Formula & Symmetry & Theory & Result \\
\hline
In2BAs3 & P3m1 & DFT (PBEsol) & D(E) averaged from about 0.2 eV below to about 0.2 eV above EF 0.067 states/eV per atom \\
Sc4InAlN6 & Cm & PET-OMAD-S (machine-learned potential) & formation energy from the elements -1.53 eV per atom \\
Ag2PdSn & P4/nmm & r2SCAN meta-GGA & D(E) averaged from about 0.2 eV below to about 0.2 eV above EF 0.328 states/eV per atom \\
WAs2 & I4/mmm & PBE+D3(BJ) & formation energy from the elements 0.19 eV per atom \\